Within DFT-r2SCAN, IrMoTaHf (F-43m) is found to have a volume of 16.8 Å^3/atom.

Within r²SCAN+U, V6Fe4Mn3O24 (P-1) is found to have an effective mass of electrons at an angle of 10° to [111] of 6.3 mₑ and an electron effective mass at 14° from the b axis of 12 mₑ.